{"compound": "amorphous InGaZnO₄ cooled from the melt at 270 K/ps", "system": "O atom (bonded to 3 Ga; to 3 Ga and 1 Zn without the defect; 3.64 Å from the defect) at an O vacancy holding two H (charge 0; as two H on metals; the missing O was bonded to 2 Ga and 1 Zn; nearest metals Zn at 1.8 Å, Ga at 2.0 Å, Ga at 2.2 Å, In at 3.6 Å and Zn at 3.7 Å)", "method": "LAK on r²SCAN geometries", "remark": "such values missed their lab check; a learned potential made the glass; includes a lasting rearrangement of the glass", "electric quadrupole coupling constant C_Q of the O-17 nucleus [MHz]": -4.67}
{"compound": "amorphous multicomponent oxide with In, Ga and Zn cations in a mole ratio of 3:1:1", "system": "O atom (bonded to 3 In; 2.94 Å from the defect) at an O vacancy holding one H (charge +1; as H on metal; the missing O was bonded to 1 In and 3 Zn; nearest metals Zn at 2.0 Å, Zn at 2.1 Å, Zn at 2.4 Å, In at 2.5 Å and In at 3.0 Å)", "method": "DFT (r2SCAN)", "remark": "such values missed their lab check; a learned potential made the glass", "electric quadrupole coupling constant C_Q of the O-17 nucleus [MHz]": 4.99, "quadrupole asymmetry parameter η": 0.53}
{"compound": "amorphous multicomponent oxide with In, Ga and Zn cations in a mole ratio of 2:1:2", "system": "O atom (of a hydroxyl; neighbours Zn at 1.97 Å (which has 5 O), In at 2.25 Å (6 O); H at 0.983 Å; 0.98 Å from the defect) at interstitial H (charge +1; as a hydroxyl; nearest metals Ga at 2.3 Å, Zn at 2.5 Å, In at 2.5 Å, Ga at 2.6 Å and Zn at 2.9 Å)", "method": "HSE06 on r²SCAN geometries", "remark": "such values missed their lab check; a learned potential made the glass", "electric quadrupole coupling constant C_Q of the O-17 nucleus [MHz]": -4.81, "quadrupole asymmetry parameter η": 0.52}
{"compound": "amorphous InZnO_x (In/Zn = 1/3)", "system": "O atom (bonded to 1 In and 4 Zn at 2.00 to 2.35 Å), quenched structure 4, no defects", "method": "LAK on r²SCAN geometries", "remark": "such values missed their lab check; a learned potential made the glass", "electric quadrupole coupling constant C_Q of the O-17 nucleus [MHz]": 2.50}
{"compound": "amorphous multicomponent oxide with In, Ga and Zn cations in a mole ratio of 1:2:1", "system": "O atom (bonded to 2 In, 1 Ga and 1 Zn; 3.40 Å from the defect) at interstitial H (charge -1; as a hydroxyl; nearest metals Ga at 2.3 Å, In at 2.5 Å, Ga at 2.6 Å, In at 2.8 Å and Ga at 2.9 Å)", "method": "DFT (r2SCAN)", "remark": "such values missed their lab check; a learned potential made the glass; it may ionize in a larger cell; metals trap two of the electrons, and in HSE06 such forms are almost never as stable as charge +1; includes a lasting rearrangement of the glass", "electric quadrupole coupling constant C_Q of the O-17 nucleus [MHz]": 1.72, "quadrupole asymmetry parameter η": 0.39}
{"compound": "amorphous InGaO_x (In/Ga = 1/5)", "system": "O atom (bonded to 3 Ga; 3.92 Å from the defect) at interstitial H (charge +1; as a hydroxyl; nearest metals Ga at 2.4 Å, Ga at 2.5 Å, In at 2.7 Å, Ga at 2.8 Å and Ga at 3.0 Å)", "method": "HSE06 on r²SCAN geometries", "remark": "such values missed their lab check; a learned potential made the glass", "electric quadrupole coupling constant C_Q of the O-17 nucleus [MHz]": 6.12}
{"compound": "amorphous InGaO_x (In/Ga = 1/1)", "system": "O atom (bonded to 2 In and 1 Ga at 1.83 to 2.14 Å), quenched structure 1, no defects", "method": "r²SCAN with semicore states", "remark": "such values missed their lab check; a learned potential made the glass", "electric quadrupole coupling constant C_Q of the O-17 nucleus [MHz]": 5.00}
{"compound": "amorphous multicomponent oxide with In, Ga and Zn cations in a mole ratio of 3:1:2", "system": "O atom (bonded to 2 In and 1 Zn at 1.92 to 2.11 Å), quenched structure 5, no defects", "method": "LAK on r²SCAN geometries", "remark": "such values missed their lab check; a learned potential made the glass", "electric quadrupole coupling constant C_Q of the O-17 nucleus [MHz]": 5.15}
{"compound": "amorphous Ga-Zn oxide (Ga:Zn = 1:1)", "system": "O atom (bonded to 3 Zn at 1.87 to 1.89 Å), defect-free, quenched sample 1", "method": "LAK on r²SCAN geometries", "remark": "such values missed their lab check; a learned potential made the glass", "electric quadrupole coupling constant C_Q of the O-17 nucleus [MHz]": 3.74}
{"compound": "amorphous In-Ga-Zn oxide (In:Ga:Zn = 5:1:6)", "system": "O atom (bonded to 2 In and 2 Zn at 2.01 to 2.59 Å), defect-free, quenched sample 2", "method": "DFT (r2SCAN)", "remark": "such values missed their lab check; a learned potential made the glass", "electric quadrupole coupling constant C_Q of the O-17 nucleus [MHz]": 2.89, "quadrupole asymmetry parameter η": 0.68}
{"compound": "amorphous In-Ga-Zn oxide (In:Ga:Zn = 2:1:1)", "system": "O atom (bonded to 1 In, 1 Ga and 2 Zn; 2.81 Å from the defect) at an O vacancy holding one H (charge +1; as H on metal; the missing O was bonded to 2 In and 2 Zn; nearest metals Zn at 2.0 Å, In at 2.2 Å, In at 2.2 Å, Zn at 2.5 Å and Zn at 3.5 Å)", "method": "LAK on r²SCAN geometries", "remark": "such values missed their lab check; a learned potential made the glass; the sign means little, as η is near 1", "electric quadrupole coupling constant C_Q of the O-17 nucleus [MHz]": -1.67}
{"compound": "amorphous multicomponent oxide with In, Ga and Zn cations in a mole ratio of 4:2:3", "system": "O atom (bonded to 3 In and 1 Ga; 3.04 Å from the defect) at interstitial H (charge -1; as a hydroxyl; nearest metals In at 2.3 Å, In at 2.5 Å, Zn at 2.5 Å, In at 2.6 Å and In at 2.8 Å)", "method": "DFT (r2SCAN)", "remark": "such values missed their lab check; a learned potential made the glass; metals trap two of the electrons, and in HSE06 such forms are almost never as stable as charge +1", "electric quadrupole coupling constant C_Q of the O-17 nucleus [MHz]": -1.83, "quadrupole asymmetry parameter η": 0.63}
{"compound": "amorphous multicomponent oxide with In, Ga and Zn cations in a mole ratio of 4:1:1", "system": "O atom (bonded to 4 In; 3.60 Å from the defect) at an O vacancy (charge 0; the missing O was bonded to 3 In and 1 Zn; nearest metals In at 1.9 Å, In at 2.0 Å, In at 2.4 Å, Zn at 2.7 Å and Ga at 3.6 Å)", "method": "LAK on r²SCAN geometries", "remark": "such values missed their lab check; a learned potential made the glass; it may ionize in a larger cell", "electric quadrupole coupling constant C_Q of the O-17 nucleus [MHz]": 0.78}
{"compound": "amorphous multicomponent oxide with In, Ga and Zn cations in a mole ratio of 1:3:2", "system": "O atom (bonded to 2 In and 1 Ga; 3.69 Å from the defect) at interstitial H (charge +1; as a hydroxyl; nearest metals Ga at 2.5 Å, In at 2.6 Å, Zn at 2.7 Å, Ga at 2.9 Å and Ga at 3.3 Å)", "method": "DFT (r2SCAN)", "remark": "such values missed their lab check; a learned potential made the glass", "electric quadrupole coupling constant C_Q of the O-17 nucleus [MHz]": 4.59, "quadrupole asymmetry parameter η": 0.57}
{"compound": "amorphous multicomponent oxide with In, Ga and Zn cations in a mole ratio of 1:3:6", "system": "O atom (bonded to 2 In, 1 Ga and 1 Zn; 3.37 Å from the defect) at an O vacancy holding two H (charge 0; as two H on metals; the missing O was bonded to 1 In, 1 Ga and 1 Zn; nearest metals Ga at 2.2 Å, Zn at 2.2 Å, In at 2.3 Å, Zn at 3.3 Å and Zn at 3.5 Å)", "method": "DFT (r2SCAN)", "remark": "such values missed their lab check; a learned potential made the glass", "electric quadrupole coupling constant C_Q of the O-17 nucleus [MHz]": 5.01, "quadrupole asymmetry parameter η": 0.08}
{"compound": "amorphous InZnO_x (In/Zn = 2/1)", "system": "O atom (bonded to 2 In and 1 Zn; 3.57 Å from the defect) at an O vacancy holding one H (charge +1; as H on metal; the missing O was bonded to 4 In; nearest metals In at 2.1 Å, In at 2.2 Å, In at 2.6 Å, In at 3.0 Å and In at 3.5 Å)", "method": "HSE06 on r²SCAN geometries", "remark": "such values missed their lab check; a learned potential made the glass", "electric quadrupole coupling constant C_Q of the O-17 nucleus [MHz]": 5.48}
{"compound": "amorphous In-Ga oxide (In:Ga = 3:1)", "system": "O atom (bonded to 3 In; 3.10 Å from the defect) at an O vacancy holding two H (charge +2; as one H on metal and a hydroxyl; the missing O was bonded to 2 In and 2 Ga; nearest metals Ga at 2.0 Å, In at 2.2 Å, Ga at 2.2 Å, In at 2.7 Å and Ga at 3.4 Å)", "method": "HSE06 on r²SCAN geometries", "remark": "such values missed their lab check; a learned potential made the glass", "electric quadrupole coupling constant C_Q of the O-17 nucleus [MHz]": -3.46}
{"compound": "amorphous multicomponent oxide with In, Ga and Zn cations in a mole ratio of 1:1:2", "system": "O atom (bonded to 1 In and 2 Zn at 1.91 to 2.02 Å), quenched structure 5, no defects", "method": "DFT (r2SCAN)", "remark": "such values missed their lab check; a learned potential made the glass", "electric quadrupole coupling constant C_Q of the O-17 nucleus [MHz]": 5.02, "quadrupole asymmetry parameter η": 0.41}
{"compound": "amorphous GaZnO_x (Ga/Zn = 2/1)", "system": "O atom (of a hydroxyl; neighbours Ga at 1.90 Å (which has 4 O), Zn at 1.99 Å (4 O), Zn at 2.19 Å (4 O); H at 1.005 Å; 1.01 Å from the defect) at interstitial H (charge -1; as a hydroxyl; nearest metals Ga at 2.4 Å, Zn at 2.4 Å, Ga at 2.7 Å, Ga at 2.9 Å and Ga at 2.9 Å)", "method": "HSE06 on r²SCAN geometries", "remark": "such values missed their lab check; a learned potential made the glass; metals trap two of the electrons, and in HSE06 such forms are almost never as stable as charge +1; includes a lasting rearrangement of the glass", "electric quadrupole coupling constant C_Q of the O-17 nucleus [MHz]": -4.12, "quadrupole asymmetry parameter η": 0.86}
{"compound": "amorphous In-Ga-Zn oxide (In:Ga:Zn = 3:2:1)", "system": "O atom (bonded to 1 In and 3 Ga; to 1 In and 2 Ga without the defect; 3.09 Å from the defect) at interstitial H (charge -1; as H on metal; nearest metals Ga at 1.6 Å, In at 2.5 Å, In at 2.7 Å, Ga at 3.2 Å and Ga at 3.3 Å)", "method": "LAK on r²SCAN geometries", "remark": "such values missed their lab check; a learned potential made the glass; usually not the lowest form at this charge; includes a lasting rearrangement of the glass", "electric quadrupole coupling constant C_Q of the O-17 nucleus [MHz]": -2.73}
{"compound": "amorphous multicomponent oxide with In, Ga and Zn cations in a mole ratio of 10:1:1", "system": "O atom (bonded to 2 In and 2 Ga; to 1 In and 2 Ga without the defect; 3.89 Å from the defect) at interstitial H (charge -1; as a hydroxyl; nearest metals In at 2.6 Å, Ga at 2.6 Å, Ga at 2.8 Å, In at 2.8 Å and In at 3.1 Å)", "method": "HSE06 on r²SCAN geometries", "remark": "such values missed their lab check; a learned potential made the glass; it may ionize in a larger cell; metals trap two of the electrons, and in HSE06 such forms are almost never as stable as charge +1; includes a lasting rearrangement of the glass", "electric quadrupole coupling constant C_Q of the O-17 nucleus [MHz]": 3.30}
{"compound": "amorphous In-Ga-Zn oxide (In:Ga:Zn = 1:4:1)", "system": "O atom (bonded to 1 In and 2 Ga; 2.76 Å from the defect) at an O vacancy holding one H (charge -1; as H on metal; the missing O was bonded to 3 Ga; nearest metals Ga at 1.8 Å, Ga at 2.2 Å, Ga at 2.4 Å, Ga at 2.8 Å and Zn at 3.2 Å)", "method": "HSE06 on r²SCAN geometries", "remark": "such values missed their lab check; a learned potential made the glass; it may ionize in a larger cell; metals trap two of the electrons, and in HSE06 such forms are almost never as stable as charge +1", "electric quadrupole coupling constant C_Q of the O-17 nucleus [MHz]": 5.92}
{"compound": "amorphous GaZnO_x (Ga/Zn = 1/5)", "system": "O atom (bonded to 1 Ga and 3 Zn; 3.26 Å from the defect) at interstitial H (charge -1; as H on metal; nearest metals Zn at 1.6 Å, Zn at 1.7 Å, Zn at 3.2 Å, Zn at 3.2 Å and Zn at 3.2 Å)", "method": "HSE06 on r²SCAN geometries", "remark": "such values missed their lab check; a learned potential made the glass; usually not the lowest form at this charge", "electric quadrupole coupling constant C_Q of the O-17 nucleus [MHz]": 2.65}
{"compound": "amorphous InZnO_x (In/Zn = 1/2)", "system": "O atom (bonded to 1 In and 3 Zn at 1.94 to 2.12 Å) (the highest in coupling of 3 such), quenched structure 1, no defects", "method": "HSE06 on r²SCAN geometries", "remark": "such values missed their lab check; a learned potential made the glass", "electric quadrupole coupling constant C_Q of the O-17 nucleus [MHz]": 1.79}
{"compound": "amorphous GaZnO_x (Ga/Zn = 5/1)", "system": "O atom (bonded to 3 Ga; to 3 Ga and 1 Zn without the defect; 2.51 Å from the defect) at an O vacancy holding one H (charge -1; as H on metal; the missing O was bonded to 3 Ga; nearest metals Ga at 1.3 Å, Ga at 2.0 Å, Ga at 2.4 Å, Ga at 3.0 Å and Ga at 3.5 Å)", "method": "DFT (r2SCAN)", "remark": "such values missed their lab check; a learned potential made the glass; metals trap two of the electrons, and in HSE06 such forms are almost never as stable as charge +1", "electric quadrupole coupling constant C_Q of the O-17 nucleus [MHz]": 5.18, "quadrupole asymmetry parameter η": 0.35}
{"compound": "amorphous InGaO_x (In/Ga = 2/1)", "system": "O atom (bonded to 3 In and 1 Ga; 3.92 Å from the defect) at an O vacancy (charge +2; the missing O was bonded to 3 In and 1 Ga; nearest metals In at 2.1 Å, Ga at 2.1 Å, In at 2.4 Å, In at 2.7 Å and Ga at 3.1 Å)", "method": "DFT (r2SCAN)", "remark": "such values missed their lab check; a learned potential made the glass", "electric quadrupole coupling constant C_Q of the O-17 nucleus [MHz]": -1.31, "quadrupole asymmetry parameter η": 0.42}
{"compound": "amorphous InZnO_x (In/Zn = 1/1)", "system": "O atom (bonded to 4 In at 2.17 to 2.32 Å), quenched structure 2, no defects", "method": "HSE06 on r²SCAN geometries", "remark": "such values missed their lab check; a learned potential made the glass", "electric quadrupole coupling constant C_Q of the O-17 nucleus [MHz]": -0.77}
{"compound": "amorphous GaZnO_x (Ga/Zn = 1/2)", "system": "O atom (bonded to 2 Ga and 1 Zn; 3.61 Å from the defect) at an O vacancy (charge +2; the missing O was bonded to 4 Zn; nearest metals Zn at 2.2 Å, Zn at 2.6 Å, Zn at 3.0 Å, Ga at 3.1 Å and Zn at 3.2 Å)", "method": "LAK on r²SCAN geometries", "remark": "such values missed their lab check; a learned potential made the glass", "electric quadrupole coupling constant C_Q of the O-17 nucleus [MHz]": 5.31}
{"compound": "amorphous In-Ga-Zn oxide (In:Ga:Zn = 2:1:3)", "system": "O atom (bonded to 2 In and 2 Zn; to 3 In and 1 Zn without the defect; 3.75 Å from the defect) at interstitial H (charge +1; as a hydroxyl; nearest metals In at 2.3 Å, Zn at 2.5 Å, In at 2.6 Å, Zn at 3.0 Å and In at 3.1 Å)", "method": "LAK on r²SCAN geometries", "remark": "such values missed their lab check; a learned potential made the glass", "electric quadrupole coupling constant C_Q of the O-17 nucleus [MHz]": 2.72}
{"compound": "amorphous In-Zn oxide (In:Zn = 1:5)", "system": "O atom (bonded to 4 Zn at 1.93 to 2.00 Å) (the higher in coupling of 2 such), defect-free, quenched sample 1", "method": "r²SCAN with semicore states", "remark": "such values missed their lab check; a learned potential made the glass; the sign means little, as η is near 1", "electric quadrupole coupling constant C_Q of the O-17 nucleus [MHz]": 1.61}